Calculated properties

compound; system; functional; result
aqueous [La(NH3)(H2O)7]³⁺; square antiprismatic, singlet; B3LYP-D4/C-PCM with no outer waters; "O–H bond length for the most positively charged H 0.970 angstrom; zero point energy EZP 527.0 kJ/mol; number of atoms coordinated to La 8"
aqueous species Ga(H₃SiO₄)(OH)(H₂O)₄⁺; "octahedral, singlet, ligand bound by 1 O, protonated at O ×3; ligand, in any protonation state: silicate"; B3LYP-D4/C-PCM with no outer waters; "O–H bond length for the most positively charged H 0.972 angstrom; zero point energy EZP 421.9 kJ/mol; number of atoms coordinated to Ga 6"